Calculated properties

1. rhombohedral CaIn2N2 in R-3m, temperature: 300, grain: 20: Boltzmann equation in PET-MAD, on a structure that the potential relaxed and DFT didn't orientationally averaged κph at T = 300 K from the BTE with MLIP force constants 12.29 W m-1 K-1, lattice thermal conductivity along the most conductive direction at 300 K from the Boltzmann transport equation with a machine-learned potential 13.51 W m-1 K-1, smallest principal value of the MLIP-based BTE lattice thermal conductivity tensor at 300 K 9.86 W m-1 K-1, max-to-min anisotropy ratio of the phonon thermal conductivity at 300 K from BTE calculations with a machine-learned force field 1.37, average lattice thermal conductivity without isotope scattering at 300 K from the Boltzmann transport equation with a machine-learned interatomic potential 12.36 W m-1 K-1, phonon ⟨Γ/ω⟩ at 300 K (MLIP, BTE) 1.90 %
2. monoclinic PbCu2O2 in C2/c, temperature: 300: Boltzmann equation in PET-MAD, on a structure that the potential relaxed and DFT didn't orientationally averaged κph at T = 300 K from the BTE with MLIP force constants 3.06 W m-1 K-1, lattice thermal conductivity along the most conductive direction at 300 K from the Boltzmann transport equation with a machine-learned potential 3.67 W m-1 K-1, smallest principal value of the MLIP-based BTE lattice thermal conductivity tensor at 300 K 2.60 W m-1 K-1, max-to-min anisotropy ratio of the phonon thermal conductivity at 300 K from BTE calculations with a machine-learned force field 1.41, average lattice thermal conductivity without isotope scattering at 300 K from the Boltzmann transport equation with a machine-learned interatomic potential 3.08 W m-1 K-1, phonon ⟨Γ/ω⟩ at 300 K (MLIP, BTE) 2.03 %